Calculated properties

At the DFT-PBE level, CrHfF6 (chromium hafnium fluoride) in Fm-3m, No. 225 shows a heat of formation of -3.21 eV atom⁻¹.

According to DFT-PBEsol, HfLuNO2 in Pmma, No. 51 has a directionally averaged hole effective mass (harmonic mean) of 0.504 mₑ.

According to PET-MAD-S 1.6 (machine-learned potential), TaWCN in Pmn21 has a volume per atom of 10.7 Å³ per atom.

According to DFT-PBE, rock-salt LiBr in Fm-3m (+1.8% shear strain between [001] and [110]) has a strain energy of 0.406 meV/atom and a stress in shear of 0.346 GPa.